compound; system; theory; remark; O 1s XPS binding energy shift (initial-state approximation) referenced to the mean of all O sites in the defect-free film [eV]; O 1s binding energy shift in the initial-state approximation, relative to the same atom without the defect [eV]
amorphous 4:1:1 indium-gallium-zinc oxide; "O atom (bonded to 3 In; to 4 In without the defect; 2.37 Å from the defect) at an O vacancy holding two H (charge +2; as one H on metal and a hydroxyl; the missing O was bonded to 4 In; nearest metals In at 2.1 Å, In at 2.2 Å, In at 2.3 Å, In at 2.7 Å and In at 3.6 Å)"; DFT-r2SCAN; "not checked against measurements; a learned potential made the glass; includes a lasting rearrangement of the glass; without the cell's charged background, about 0.2 eV higher per unit of positive charge; with the core hole its sign may differ"; 0.07; -0.34